Calculated properties

Task: estimate the DFT (r2SCAN) result for the (112) face of La2Pt3CuSi4 (P-4m2) (top layer PtSi, then La2PtCuSi2).
Answer: tensile surface stress averaged over directions 1.0 N/m

Task: estimate the r2SCAN with HSE06 band edges result for a Ni interstitial defect in tetragonal ZrO2 (remark: further charges may be stable).
Answer: emission width at 300 K (hole capture at charge +1) 0.70 eV

Task: estimate the r2SCAN+U result for a chemically disordered alloy of Ca(V0.25Cr0.75)2O4 (P21/c).
Answer: volume 10 Å³ per atom

Q: What does hybrid DFT (HSE06) give for a Cl substitutional on O in Cs2O2 (Immm)?
A: The transition level above valence band (0/-1) is 1.38 eV and the transition level below conduction band (0/-1) is 1.84 eV.

Task: estimate the DFT (r2SCAN) result for the (11-20) face of LaFe12B6 (R-3m) (top layer 3 Fe, then 2 Fe).
Answer: work function 4.4 eV

Q: What does DFT (r2SCAN) give for the (100) surface of SrCaSi (Pnma) (ending in Sr over Ca)?
A: The tensile surface stress averaged over directions is 1.0 N/m.

Q: What does hybrid DFT (HSE06) give for the (001) face of EuBi2O4I (P4/mmm) (top layer a half-occupied layer of I, then Bi, from the bulk band edges)?
A: The ionization potential is 7.2 eV.

Q: What does r2SCAN+rVV10 give for MoTeSe (P-3m1)?
A: The energy above hull is 29 meV/atom, the cohesive energy is 4.24 eV/atom, the density is 7.25 g/cm³ and the formation energy with spin-orbit coupling is -0.495 eV/atom.